First-principles data

crystal & space group & system & method & result & experiment \\
\hline
GaInPAs & Pmm2 & at 2 GPa & HSE06 & largest P–ligand distance in the first coordination shell 2.523 Å; volume strain ε$_{V}$ -2.515 % & - \\
B3 Re1 U1 & #194 & +3.6% biaxial strain in the (0001) plane & LDA+SOC & softest optical mode frequency at q = 0 (negative if unstable) 123.8 1/cm & - \\
Mn2 Ni1 Pd3 & #12 & -2.4% uniaxial strain along [010] & r2SCAN & atomic volume 14 Å³ per atom & - \\
Ir5 Mn2 Rh1 Zr8 & #8 & - & HISS & computed E$_{g}$ 0.0 eV & - \\
N1 Ti6 Y2 & #164 & - & PBEsol & atomic volume 18 Å³ per atom & - \\
ordered ZnS$_{0.5}$Se$_{0.25}$Te$_{0.25}$ & #6 & - & HSE06 & lattice parameter a 6.581 Å; cell parameter along the b axis 4.012 Å; cell length c 6.943 Å; crystallographic density D$_{x}$ 4.821 g/cc; average nearest-neighbour interatomic distance 2.402 Å; cell angle beta (conventional cell) 90.01 degrees & - \\
Ir1 Ni8 Ta2 & #12 & +1.5% biaxial strain in the (001) plane & r2SCAN+rVV10 & average DOS within approximately ±0.4 eV of the Fermi level 0.983 states/eV per atom & - \\
cation-ordered orthorhombic ZnTiN$_{2}$ & - & - & r2SCAN & directional harmonic mean hole mass ⟨1/m$_{h}$*⟩⁻¹ 1.427 m₀ & - \\
Ca1 N1 O2 Ta1 & #140 & - & r2SCAN & computed E$_{g}$ 1.5 eV & Ca1 N1 O2 Ta1 (Pnma): optical gap 2.48 eV (powder, 298 K, approximate absorption onset, UV-Vis reflectance) \\
ordered Ta$_{0.25}$Nb$_{0.75}$B & #221 & -1.6% uniaxial strain along [110] & SG4 & average DOS within approximately ±0.2 eV of the Fermi level 0.216 states/eV per atom; energy difference ΔE with respect to the unstrained lattice 3.716 meV/atom; axial stress under uniaxial loading (tensile positive) -6.025 GPa & - \\
Cu3 S2 Se1 & #160 & - & r2SCAN+SOC & atomic volume 18 Å³ per atom & - \\
ordered AlSe$_{0.5}$S$_{0.5}$ & #187 & - & LDA & formation energy from the elements -0.8 eV/atom & - \\
Fe9 Ga1 Sc2 & #123 & - & PBEsol & formation energy from the elements 0.0 eV/atom & - \\
N3 Sc1 W1 & #161 & on the lattice of YWN3 & r2SCAN & elastic stiffness constant C$_{11}$ 301.2 GPa; elastic stiffness constant C$_{12}$ 120.2 GPa; elastic stiffness constant C$_{13}$ 68.82 GPa; elastic stiffness constant C$_{33}$ 191.8 GPa; elastic stiffness constant C$_{44}$ -36.94 GPa & - \\
Ga2 Ge2 S5 & #164 & - & rev-vdW-DF2 & formation energy from the elements -0.5 eV/atom & - \\
Pd4Ag5 & C2/m & +1.5% biaxial strain in the (001) plane, other dimensions held & EAM (force field) & energy difference ΔE with respect to the unstrained lattice 6.155 meV/atom; mean in-plane normal stress in the tension-positive convention 3.938 GPa & - \\
Ba2Sr4N3H3 & C2/m & +1.5% biaxial strain in the (010) plane & HSE06 & computed E$_{g}$ 2.6 eV & - \\
Al5 N6 Tl1 Zr12 & #189 & - & PBEsol & atomic volume 16 Å³ per atom & - \\
quaternary Heusler CrFeCoGe & #216 & +1.6% biaxial strain in the (001) plane & MACE-MPA-0 (machine-learned potential) & atomic volume 12 Å³ per atom & - \\
Ga1 In3 N3 Sb1 & #156 & - & r2SCAN+rVV10 & atomic volume 18 Å³ per atom & - \\
C4 Hf2 V1 W1 & #12 & on the lattice of Hf2NbWC4 & LDA (VWN) & average DOS within approximately ±0.2 eV of the Fermi level 0.395 states/eV per atom & - \\
Mo2TiSi2C5 & P3m1 & - & PET-OMat-S (machine-learned potential) & atomic volume 12 Å³ per atom & - \\
Ag3 La2 Sn6 & #107 & - & r2SCAN & formation energy from the elements -0.4 eV/atom & - \\
Au3 Fe2 Ir2 Pt1 & #47 & +0.8% biaxial strain in the (010) plane & PBEsol & lattice parameter a 3.962 Å; cell parameter along the b axis 3.891 Å; cell length c 7.737 Å; crystallographic density D$_{x}$ 17.85 g/cc; average nearest-neighbour interatomic distance 2.727 Å; minimum distance from Au to its nearest neighbors 2.728 Å & - \\